Q: What does r2SCAN+U and HSE06 give for CaCrO8P2Sr (P-1, No. 2)?
A: The ε∞ is 2.89, the ionic dielectric constant is 5.50, the refractive index (RI) is 1.70, the birefringence Δn is 0.046, the below-bandgap Fresnel reflectance is 0.067 and the electronic part of the polarisability (αel) is 15.2 Å³ per formula unit.

Task: estimate the DFT-r2SCAN result for BaBe(PO4)F (Cc).
Answer: ε∞ 2.71, ionic dielectric constant 7.39, refractive index (RI) 1.65, birefringence Δn 0.003, below-bandgap Fresnel reflectance 0.059 and electronic part of the polarisability (αel) 8.62 Å³ per formula unit
When BaBe(PO4)F (babefphite, I41/amd) is measured, the refractive index is 1.632 (at 589 nm, along c).

Q: What does r2SCAN and r2SCAN+rVV10 give for Bi2GeS4 (R-3m) (remark: has imaginary modes)?
A: The ε∞ is 14.2, the refractive index (RI) is 3.77, the birefringence Δn is 0.935, the below-bandgap Fresnel reflectance is 0.338, the electronic part of the polarisability (αel) is 33.1 Å³ per formula unit and the ωLO,max is 269 cm^-1.

Task: estimate the DFT-HSE06 result for elpasolite-type CrF6H8N2Na.
Answer: ε∞ 2.12, refractive index (RI) 1.46, birefringence Δn 0.000, below-bandgap Fresnel reflectance 0.034 and electronic part of the polarisability (αel) 9.87 Å³ per formula unit

Task: estimate the r2SCAN+U and HSE06 result for gillardite (Cl2Cu3H6NiO6).
Answer: ε∞ 3.27, ionic dielectric constant 3.19, refractive index (RI) 1.81, birefringence Δn 0.021, below-bandgap Fresnel reflectance 0.083 and electronic part of the polarisability (αel) 19.2 Å³ per formula unit

Q: What does DFT-r2SCAN give for B2MgO6Sn (R-3, No. 148)?
A: The ε∞ is 3.17, the ionic dielectric constant is 4.90, the refractive index (RI) is 1.78, the birefringence Δn is 0.123, the below-bandgap Fresnel reflectance is 0.079 and the electronic part of the polarisability (αel) is 9.61 Å³ per formula unit.

Q: What does DFT-r2SCAN give for TaMnFeGe (F-43m)?
A: The ε∞ is 27.9, the ionic dielectric constant is 33.6, the refractive index (RI) is 5.28, the birefringence Δn is 0.000, the below-bandgap Fresnel reflectance is 0.464 and the electronic part of the polarisability (αel) is 10.9 Å³ per formula unit.

Task: estimate the DFT-HSE06 result for F8LiNaY2 (Cmcm, No. 63).
Answer: ε∞ 2.14, refractive index (RI) 1.46, birefringence Δn 0.003, below-bandgap Fresnel reflectance 0.035 and electronic part of the polarisability (αel) 9.97 Å³ per formula unit

Task: estimate the r2SCAN and r2SCAN+rVV10 result for CrCu2S4 (P-42m, No. 111).
Answer: ε∞ 7.89, ionic dielectric constant 0.60, refractive index (RI) 2.81, birefringence Δn 0.517, below-bandgap Fresnel reflectance 0.226 and electronic part of the polarisability (αel) 23.1 Å³ per formula unit

Q: What does DFT-HSE06 give for F6Mg2Zn (Pnnm, No. 58)?
A: The ε∞ is 2.00, the refractive index (RI) is 1.41, the birefringence Δn is 0.037, the below-bandgap Fresnel reflectance is 0.029 and the electronic part of the polarisability (αel) is 6.18 Å³ per formula unit.

Task: estimate the DFT-HSE06 result for BaNiO8Ru2 (C2/m, No. 12).
Answer: ε∞ 4.05, refractive index (RI) 2.01, birefringence Δn 0.156, below-bandgap Fresnel reflectance 0.113 and electronic part of the polarisability (αel) 22.3 Å³ per formula unit

Task: estimate the r2SCAN and r2SCAN+rVV10 result for P (P2/m, No. 10).
Answer: ε∞ 13.2, ionic dielectric constant 0.30, refractive index (RI) 3.63, birefringence Δn 1.338, below-bandgap Fresnel reflectance 0.323 and electronic part of the polarisability (αel) 3.87 Å³ per formula unit
When P (black phosphorus, Cmce) is measured, the size of the birefringence is 0.245 (at 520 nm). When P (white (yellow), I-43m) is measured, the refractive index is 2.144.